| Crystal | Symmetry | Method | Field gradient Vzz (Ba) [×10²¹ V/m²] | Field gradient's asymmetry (Ba) | Quadrupole coupling size (Ba) [MHz] | Highest NQR line (Ba) [MHz] | Field gradient Vzz (Ga) [×10²¹ V/m²] | Field gradient's asymmetry (Ga) |
|---|---|---|---|---|---|---|---|---|
| BaAu6Ga2Ge2 | P-1 | r²SCAN | 9.20 | 0.49 | 52.5 | 27.3 | -3.65 | 0.69 |